Crystal; Symmetry; Case; Method; Remark; A(¹³C) principal value (smallest in magnitude) [MHz]; Intermediate-magnitude principal value of the ¹³C hyperfine tensor [MHz]; Largest-magnitude principal value of the ¹³C hyperfine tensor [MHz]; Core polarisation term of the ¹³C isotropic HFCC [MHz]
diamond (carbon); -; C_i, charge +1, spin 1/2, about D2 symmetry, nucleus: C with 4 C at 1.52 to 1.54 Å, 4.64 Å from the atom with the most spin, mean of 4 alike; HSE; -; 2.72; 2.77; 4.14; -0.34
alpha-quartz SiO2; P3221; B on Si's site next to C on O's site, charge 0, spin 1/2, about C1 symmetry, nucleus: C with 1 O at 1.38 Å, 1 B at 1.55 Å and 1 Si at 1.85 Å, part of the defect and with the most spin; HSE; -; 3.75; 6.38; 223; -84.2
diamond cubic Si; Fd-3m; C on Si's site next to Sb on Si's site, charge 0, spin 1/2, about C3v symmetry, nucleus: C with 3 Si at 1.94 Å and 1 Sb at 2.58 Å, part of the defect and with the most spin; HSE; -; 154; 154; 232; -28.7
4H-SiC; P63mc; vacancy of C next to a vacancy of C, 4H polytype, charge +1, spin 1/2, on the hexagonal site of C and the quasi-cubic site of C, about Cs symmetry, nucleus: C with 4 Si at 1.87 to 2.03 Å, 3.43 Å from the atom with the most spin, mean of 2 alike; HSE; -; 29.0; 29.4; 42.7; -4.43
monoclinic gallium oxide; -; C_O, charge +1, spin 1/2, on the O site with 3 Ga at a mean 1.87 Å, about Cs symmetry, nucleus: C with 1 O at 1.45 Å and 3 Ga at 1.97 to 2.27 Å, part of the defect and with the most spin; HSE; this charge is never the stable one; 23.1; 27.9; 207; -68.4
corundum (alumina); -; C_O, charge 0, spin 1, about C2 symmetry, nucleus: C with 4 Al at 1.94 to 2.09 Å, part of the defect and with the most spin; HSE; -; -49.7; 51.4; 57.8; -77.6
B1 magnesium oxide; -; C_O, charge -1, spin 1/2, about D3d symmetry, nucleus: C with 6 Mg at 2.11 Å, part of the defect and with the most spin; HSE; -; -47.7; -47.7; 136; -68.6
beta-silicon nitride; -; C_N-C_N pair, charge -1, spin 1/2, on the N site with 3 Si at a mean 1.73 Å and the N site with 3 Si at a mean 1.73 Å, about C3h symmetry, nucleus: C with 3 Si at 1.78 Å, part of the defect and with the most spin, mean of 2 alike; HSE; this charge is never the stable one; 32.8; 32.8; 150; -44.5